First-principles data

## GeBi₂Sb₂Te₇ (space group #164), +2% biaxial strain in the (0001) plane
GLLB-SC results
calculated minimum vertical band gap: 0.477 eV